Calculated properties

According to LAK on r²SCAN geometries, an O atom (bonded to 2 In and 1 Ga; 2.61 Å from the defect) at an O vacancy holding one H (charge +1; as H on metal; the missing O was bonded to 2 Ga; nearest metals Ga at 1.8 Å, Ga at 2.0 Å, Ga at 2.7 Å, In at 3.3 Å and In at 3.6 Å) in amorphous In-Ga-O with In:Ga = 1:2 (remark: such values missed their lab check; a learned potential made the glass) has an oxygen-17 quadrupolar coupling C_Q of 5.32 MHz.
At the r2SCAN meta-GGA level, an O atom (of a hydroxyl; neighbours Zn at 2.00 Å (which has 4 O), In at 2.20 Å (5 O), In at 2.22 Å (5 O); H at 1.009 Å; 1.01 Å from the defect) at an O vacancy holding two H (charge +2; as one H on metal and a hydroxyl; the missing O was bonded to 2 In and 2 Zn; nearest metals Zn at 1.9 Å, In at 2.1 Å, Zn at 2.6 Å, In at 3.0 Å and In at 3.6 Å) in amorphous In-Zn-O with In:Zn = 1:1 (remark: such values missed their lab check; a learned potential made the glass) shows an oxygen-17 quadrupolar coupling C_Q of -3.70 MHz and a quadrupolar asymmetry of 0.40.
According to r2SCAN meta-GGA, chromium in an interstitial position (Cr_i) in CaF2 (Fm-3m) has a net atomic charge of Cr from Bader analysis, defect charge state -4 of -2.02 e.
According to r2SCAN meta-GGA, an In atom (bonded to 5 O; to 6 O without the defect; 3.81 Å from the defect) at an O vacancy holding two H (charge 0; as two H on metals; the missing O was bonded to 3 In and 1 Ga; nearest metals In at 1.9 Å, In at 2.1 Å, Ga at 2.4 Å, In at 2.5 Å and In at 3.9 Å) in amorphous In-Ga-O with In:Ga = 1:1 (remark: not checked against measurements; a learned potential made the glass; with the core hole its sign may differ) has an initial-state chemical shift of the In 1s binding energy from its mean in the defect-free film of 0.24 eV and an initial-state indium 1s core-electron binding energy minus that of the same atom without the defect of 0.03 eV.
According to ωB97M-V//ωB97X-D3(BJ), the gas-phase dissociation SbCl2(OiPr)⁻ → SbCl(OiPr)⁻ + Cl (remark: not checked against measurements) has a dissociation energy D_0 of 3.49 eV.
At the HSE06 hybrid DFT level, sodium at the magnesium position neighboring the magnesium vacancy (Na_Mg–V_Mg) in periclase (MgO) (charge +1, spin 2, about C2v symmetry, nucleus: Na with 6 O at 2.21 to 2.25 Å, part of the defect, 2.25 Å from the atom with the most spin) (remark: the isotropic part lacks core polarization) shows a ²³Na Fermi contact term of -1.87 MHz and an axial component (A∥ − A_iso)/2 of the sodium-23 hyperfine tensor of -0.37 MHz.
At the r2SCAN meta-GGA level, Zr at the Σ5 (001) twist grain boundary in bcc Mo (substitutional at the most compressed Mo site, one solute per 0.99 nm²) (remark: this method missed its lab check) shows a solute segregation energy, referenced to a substitutional site in bulk Mo (negative values favour segregation) of 0.27 eV.
At the LC-ωPBE-D3(BJ)/SMD//B3LYP-D4 level, the neutral aqueous hydrolysis of Si(OH)3-F at the Si–F bond (no added explicit water, 1 mol L⁻¹ etchant, associative reaction path) (remark: this method missed its lab check; in ωB97M-V/SMD it lies below a neighboring minimum, so is no barrier from that side) shows a relative Gibbs energy of TS1 (Si-O formation, 25 °C, separated reactants taken as zero) of 39.4 kJ mol⁻¹.
At the DD-PBE0 on HSE06 geometries level, lanthanum at the aluminum position neighboring yttrium at the aluminum position (La_Al–Y_Al) in alpha-Al2O3 (charge +1, spin 1/2, about C1 symmetry, nucleus: Al with 6 O at 1.79 to 2.01 Å, 1.97 Å from the atom with the most spin) shows an e²qQ/h of ²⁷Al of 4.33 MHz and a N↑ − N↓ in the atom's Voronoi cell of -0.008 electrons.
At the level of a mean-field microkinetic model on rev-vdW-DF2 (worse than guessing on published processes), thermal ALD of Ir on Ir(211) from Ir(hfac)(CO)2, then B2H6 (doses: 10 Pa for 2 s then 100 Pa for 10 s, with 5 s purges, hfac: hexafluoroacetylacetonate) (remark: this model missed its lab check; every site acts as a step edge in the model; the precursor already loosens a ligand as it lands; the model has no sink for the precursor's carbon, so any that stays limits growth; saturation is unsure, as dense layers rebuild the surface; no growth of Ir, with solid B favoured; that may be false, as this functional puts deposition too far uphill) shows a net Ir gain per ALD cycle at a substrate temperature of 200 °C of 0.00 atoms/nm², a net Ir gain per ALD cycle at a substrate temperature of 300 °C of 0.00 atoms/nm² and a net Ir gain per ALD cycle at a substrate temperature of 400 °C of 0.00 atoms/nm².
According to RPBE, Cu diffusion along the coincidence interface of Ru(0001) with N-terminated wurtzite AlN(000-1) (lattices matched 4:3 by surface cells, in-plane rotation 30°, AlN lattice strained to fit by 0.5% and 0.5%) (remark: the same calculation in r2SCAN missed its lab check; an idealized interface) has a migration energy of the Cu–vacancy pair on Ru sites along [2-1-10] of 2.12 eV and a migration energy of the Cu–vacancy pair on Ru sites along [01-10] of 2.12 eV.
According to r²SCAN on HSE06 geometries, gallium at the hafnium position neighboring the oxygen vacancy (Ga_Hf–V_O) in ordered Hf0.5Zr0.5O2 (Pc) (polar orthorhombic phase, Hf and Zr in alternate (001) planes, charge 0, spin 1/2, on the O site with 2 Hf and 1 Zr at a mean 2.11 Å, about C1 symmetry, nucleus: O with 2 Zr at 2.09 to 2.21 Å, 1 Hf at 2.19 Å and 1 Ga at 2.27 Å, 2.27 Å from the atom with the most spin) (remark: this charge is never the stable one; in a test radical the isotropic part was over 25% off the all-electron value) has an a_iso(¹⁷O) of -12.8 MHz and a ¹⁷O dipolar hyperfine coupling T (A∥ = a_iso + 2T) of -2.27 MHz.
At the transition-state theory on RPBE with r²SCAN+rVV10's prefactor level, a single Os adatom on Rh(100) (remark: the same calculation in r2SCAN+rVV10 missed its lab check on barriers) shows a jump rate per path along the easiest diffusion direction at 25 °C of 1.8e-10 s⁻¹, a jump rate per path along the easiest diffusion direction at 100 °C of 5e-06 s⁻¹, a jump rate per path along the easiest diffusion direction at 250 °C of 0.60 s⁻¹ and a jump rate per path along the easiest diffusion direction at 400 °C of 390 s⁻¹.
According to rev-vdW-DF2, Mo((CH3)3CN)2(N(CH3)2)2 adsorbed on Si-terminated tetragonal MoSi2(112) precovered with 4.8 CH3 per nm² (simulation cell of 1.65 nm² in the surface plane) (remark: this method missed its lab check on clean surfaces; it binds differently on the clean surface) has an adsorption energy relative to that on the clean surface (positive = destabilized) of 2.50 eV.
At the rev-vdW-DF2 level, SiH3N(CH3)2* on Si-terminated Mo3Si(110) precovered with 8.9 Si*/nm² (simulation cell of 1.35 nm² in the surface plane) (remark: this method missed its lab check on clean surfaces; it binds differently on the clean surface) shows an adsorption energy relative to that on the clean surface (positive = destabilized) of 1.33 eV.
According to r²SCAN+rVV10//rev-vdW-DF2, the reaction HCHO* → HCO* + H* on Ru(0001) precovered with 1.9 (MeCp) per nm² (1.59 nm² cell) (remark: not checked against measurements; an adsorbed state may be short-lived) has an energy of reaction with all species adsorbed separately of -0.51 eV.
According to r²SCAN on HSE06 geometries, chlorine at the oxygen position neighboring the oxygen vacancy (Cl_O–V_O) in baddeleyite (ZrO2) (charge 0, spin 1/2, on the O site with 3 Zr at a mean 2.09 Å and the O site with 3 Zr at a mean 2.09 Å, about C1 symmetry, nucleus: Zr with 6 O at 2.03 to 2.32 Å, 4.01 Å from the atom with the most spin) (remark: hardly checked against measurements for such a metal; the orbital term is left out, and may be large; the isotropic part lacks core polarization; in a test radical the isotropic part was over 25% off the all-electron value) has a ⁹¹Zr dipolar hyperfine term T (A∥ = a_iso + 2T) of 1.46 MHz.
At the RPBE on r²SCAN geometries level, Ga interstitial in a-Ni55W45 (largest-void insertion with ionic relaxation, mean of the per-site values) (remark: not checked against measurements; a learned potential made the glass; other atoms move most in some hops) shows an insertion energy at the transition state of the easiest hop, with respect to bulk Ga of 1.80 eV.
According to TASK, an O vacancy near the interface of orthorhombic Hf0.5Zr0.5O2(100) on amorphous SiO2 (1.8 Å into the orthorhombic Hf0.5Zr0.5O2 from interface 2) (remark: one site in one model; the same calculation in HSE06 missed its lab check) has an ε(+2/+1) − E_VBM (orthorhombic Hf0.5Zr0.5O2) of 3.45 eV, an ε(+1/0) − E_VBM (orthorhombic Hf0.5Zr0.5O2) of 3.63 eV and an ε(0/-2) − E_VBM (orthorhombic Hf0.5Zr0.5O2) of 4.52 eV.
According to r2SCAN meta-GGA, an O atom (bonded to 2 Ga and 2 Zn; 3.94 Å from the defect) at interstitial H (charge -1; as H on metal; nearest metals Ga at 1.6 Å, Zn at 2.1 Å, In at 2.8 Å, Zn at 3.0 Å and Zn at 3.2 Å) in a-In–Ga–Zn–O with cation ratio In:Ga:Zn = 1:2:1 (remark: such values missed their lab check; a learned potential made the glass; usually not the lowest form at this charge) has an oxygen-17 quadrupolar coupling C_Q of 1.60 MHz and a quadrupolar asymmetry of 0.81.
According to DFT-LDA, polar o-Hf0.75Zr0.25O2 with 3.12% of the cations replaced by Si (zero stress, single Hf23Zr8SiO64 SQS cell, homogeneous polarization switching with polar and spacer layers interchanged) (remark: not checked against measurements) has a relative energy of the reversed state (initial state = 0, dopants not redistributed) of -1.5 meV per formula unit and a half of the polarisation reversal 2P_s along the c-axis of 52.2 μC/cm².
According to r²SCAN+rVV10, the reaction Al(CH3)2* → AlCH3* + CH3* (decomposition of an adsorbed fragment; the group's CH3 moves to a surface In atom that is bonded to its site, and its Al atom bonds to a surface As atom that is two bonds from its site) at two bonded surface atoms (In-CH3 and As-Al(CH3)2) on otherwise clean InAs(110) (1.57 nm² cell) (remark: the surface rearranged as it relaxed) has a C-In bond length of the newly formed bond in the product of 2.17 Å and an Al-As bond length of the newly formed bond in the product of 2.51 Å.
At the PBE0-D3(BJ) on r²SCAN+rVV10 geometries level, the reaction Si-C + H2S → Si-SH + H-C of one molecule with one Si-C bond in amorphous SiOCN with 11% H (modelled as Si40O40N18C10H14) (at one 1.86 Å bond picked as typical, with the attacked Si bonded to 2 O, 1 N and 1 C, and the leaving C to 2 H and 2 Si at angles of 109°, 110° and 112° to the bond) (remark: the glass is a bond-switching model) shows a calculated band gap Eg at Γ of the pristine host (no molecule present) of 6.46 eV, a calculated Γ-point band gap of the supercell in the pre-reaction complex of 6.25 eV, a calculated Eg (Γ point, TS) of 5.03 eV and a calculated zone-center band gap of the reacted supercell of 6.18 eV.
According to r²SCAN on PBEsol geometries, amorphous Ru36Ta24N40 (melt-quenched) (remark: its elements have begun to separate, so it may depend on the cell's size; a learned potential made the glass) has a rough Ru-derived fraction of the atom-projected DOS at the Fermi level of 75 %, a rough Ta-derived fraction of the atom-projected DOS at the Fermi level of 18 % and a rough N-derived fraction of the atom-projected DOS at the Fermi level of 8 %.
According to HSE06-D3(BJ)//r²SCAN+rVV10, the reaction O-H* + MoO2Cl2 → O-MoO2Cl* + HCl (first ligand exchange) on a-HfO2 surface, OH coverage 6.7 nm⁻² (1.19 nm² slab cell) (remark: r2SCAN+rVV10 missed its lab check on barriers; one patch of a glass that a learned potential made; other bonds change too; the path ends above the lowest product, and the step's own rise may be far lower; the saddle may be that of another motion) has an overall reaction barrier, maximum energy rise from any state to a subsequent state, including product desorption of 1.14 eV.
According to r²SCAN-D4//ωB97X-D3(BJ), the gas-phase ion-pair formation e⁻ + SnCl(NMe2)2 → SnCl(NMe2)⁻ + NMe2⁺ (rearranged) + e⁻ (remark: not checked against measurements) has a thermochemical reaction threshold ΔE(0 K) of 5.83 eV.
According to HSE06 hybrid DFT, chlorine at the carbon position neighboring titanium at the silicon position (Cl_C–Ti_Si) in 4H-SiC (4H polytype, charge +1, spin 1, on the quasi-cubic site of C and the quasi-cubic site of Si, about Cs symmetry, nucleus: Si with 4 C at 1.87 to 1.90 Å, 4.8 Å from the atom with the most spin, mean of 2 alike) (remark: the ground state is unsure; the isotropic part lacks core polarization) has an isotropic hyperfine interaction with the ²⁹Si nucleus of -14.6 MHz and a b(²⁹Si) (A∥ = a + 2b) of -0.77 MHz.
According to HISS, sulfur at the oxygen position neighboring the gallium vacancy (S_O–V_Ga) in β-Ga2O3 (C2/m) (Ga site with 4 O neighbours at a mean 1.84 Å and O site with 3 Ga neighbours at a mean 1.87 Å, magnetic moment 0 μ_B at q = +3 and 1 μ_B at q = +2) (remark: it has rearranged away from the named sites; the same atoms are lower as another defect; one charge is never the lowest (negative U)) has a total mass-weighted distortion ΔQ (+3/+2) of 5.71 amu^½ Å and a maximum displacement of any atom between the q = +3 and q = +2 geometries of 0.60 Å.
According to rev-vdW-DF2, single Pb atom on unsupported 1H-phase TaS2 monolayer with one substitutional O at an upper-face S site (in its adsorbed configuration, reached from the upper face) has a Bader charge of Pb of 1.11 e, a μ_Pb (Hirshfeld) of 0.00 Bohr magnetons, a total magnetic moment of 0.0 Bohr magnetons, a d_min(Pb–O) of 2.31 Å, a d_min(Pb–S) of 2.75 Å and a d_min(Pb–Ta) of 3.24 Å.
At the DD-PBE0 on HSE06 geometries level, yttrium at the zirconium position (Y_Zr) in ZrSiO4 (I4_1/amd) (charge +1, spin 1, about C1 symmetry, nucleus: O with 1 Si at 1.66 Å and 2 Zr at 2.22 to 2.28 Å, 2.45 Å from the atom with the most spin) shows an a_iso(¹⁷O) of -19.7 MHz, a ¹⁷O dipolar hyperfine coupling T (A∥ = a_iso + 2T) of -23.9 MHz, an oxygen-17 quadrupole coupling constant (QCC) of 3.82 MHz and a N↑ − N↓ in the atom's Voronoi cell of 0.288 electrons.
According to DFT (PBEsol), molybdenum at the indium position (Mo_In) in bixbyite In2O3 (In site (C2), charge +2, total moment 1 μB) has a nearest-neighbor Mo–O distance (2 O atoms) of 1.88 Å, a distance from Mo to each of its 3rd to 4th closest O neighbors of 1.94 Å and a d(Mo–O) for the 5th–6th nearest O atoms of 2.18 Å.
According to r²SCAN on HSE06 geometries, arsenic at the nitrogen position neighboring manganese at the gallium position (As_N–Mn_Ga) in alpha-GaN (charge +2, spin 1, about C3v symmetry, nucleus: N with 1 Mn at 1.81 Å and 3 Ga at 2.01 to 2.03 Å, 1.81 Å from the atom with the most spin, mean of 3 alike) has a ¹⁴N quadrupole coupling constant e²qQ/h of 0.51 MHz and a N↑ − N↓ in the atom's Voronoi cell of -0.035 electrons.